Computed values

r2SCAN+rVV10//rev-vdW-DF2 run on *CHC(CF)O → *CHC(C)O + *F over Cu(111) (remark: the same calculation in rev-vdW-DF2 missed its lab check) finished: forward barrier E_a,fwd, referenced to the adsorbed reactant = 0.90 eV